Computed values

| Compound | Space group | System | Theory | ΔE_f [eV] |
|---|---|---|---|---|
| FeNi14Si | P4/mmm | neutral H interstitial, 32-atom cell, from the pure elements | MACE-MPA-0 (machine-learned potential) | -0.14 |